DFT results

formula  system  method  remark  result
amorphous Si3N4 with 4.3 NH2 and 4.3 NH per nm²  reaction [C2H3O2]* + Hf(OtBu)4 → OtBu* + [C2H3O2]Hf(OtBu)3 (Hf(OtBu)4 = tetrakis(tert-butoxo)hafnium) at a full inhibitor layer of acetic acid (bound by AcOH + NH2* → C2H3O2* + NH3; 4.3 per nm²), less one molecule per cell,, 1.16 nm² cell  r²SCAN+rVV10  an unconfirmed saddle; one patch of a glass that a learned potential made; the slab has a lower form  reacting Hf-O distance at the transition state (shorter of two) 2.20 Å; reacting Hf-O distance at the transition state (longer of two) 3.06 Å; reacting O-Si distance at the transition state (shorter of two) 1.83 Å; reacting O-Si distance at the transition state (longer of two) 2.46 Å
amorphous SiO2 with 4.1×10¹⁴ OH/cm²  reaction [C5H9O2]* + Hf(NMe2)4 → NMe2* + [C5H9O2]Hf(NMe2)3 (Hf(NMe2)4 = tetrakis(dimethylamido)hafnium) at a full inhibitor layer of pivalic acid (bound by tBuCOOH + OH* → C5H9O2* + H2O; 2.8 per nm²), surface cell area 1.45 nm²  r²SCAN+rVV10  an unconfirmed saddle; one patch of a glass that a learned potential made; the slab has a lower form  reacting Hf-O distance at the transition state 3.92 Å; reacting N-Si distance at the transition state 2.64 Å; reacting Hf-N distance at the transition state 2.24 Å; reacting O-Si distance at the transition state 1.67 Å
bare W(110)  reaction [CHO2]* + Hf(NMe2)4 → NMe2* + [CHO2]Hf(NMe2)3* (Hf(NMe2)4 = tetrakis(dimethylamido)hafnium) at a full inhibitor layer of HCOOH (bound by HCOOH → CHO2* + ½ H2; 7.4 per nm²), less one molecule per cell,, 1.48 nm² cell  r²SCAN+rVV10  an unconfirmed saddle  reacting Hf-O distance at the transition state 2.21 Å; reacting Hf-N distance at the transition state 2.25 Å; reacting N-W distance at the transition state 2.85 Å
bare Cu(111)  reaction [C5H7O2]* + HfCp(NMe2)3 → NMe2* + [C5H7O2]Hf(C5H5)(NMe2)2* (HfCp(NMe2)3 = (cyclopentadienyl)tris(dimethylamido)hafnium) at a full inhibitor layer of acetylacetone (enol) (bound by Hacac → C5H7O2* + ½ H2; 2.7 per nm²), 1.48 nm² cell  r²SCAN+rVV10  an unconfirmed saddle  reacting Hf-O distance at the transition state 2.12 Å; reacting Hf-N distance at the transition state 3.07 Å; reacting N-Cu distance at the transition state 2.01 Å